First-principles data

hexagonal CoHf₂Te₂ (P6₃/mmc, no. 194) / r2SCAN+rVV10 / net moment 0.03 μB per atom
Zr6PtSb2 (P-62m) / GGA-PBEsol / coherence length without defects 2161 nm / product of λ and the phonons' mean square energy 105 meV² / London penetration depth without defects 71 nm / logarithmic mean energy of the phonons that couple 14.3 meV
tetragonal Hf₃Te₂ (I4/mmm, no. 139) / r2SCAN+D4 / density 10.43 g/cm³ / energy above competing phases -35 meV/atom / states at Fermi level 0.37 per eV per atom
hexagonal ZrBrCl (P6̄m2, no. 187), temperature: 300 / Boltzmann equation in r2SCAN+rVV10 / mean lattice thermal conductivity at 300 K by the Boltzmann equation in r2SCAN 18.02 W/(m K)
trigonal CoCu₂AgAu₇O₂ (P3m1, no. 156) / r2SCAN+rVV10 / net moment 0.00 μB per atom
skutterudite NiSb₃ / r²SCAN / net moment 0.00 μB per atom
galena (PbS) / HSE / calculated band gap 0.80 eV [lab value: band gap 0.4 eV (bulk)]
monoclinic Ti₃Sn₄Ge₂F₂₄ (C2, no. 5) / a switching path / ideal switching field 9.9 MV/cm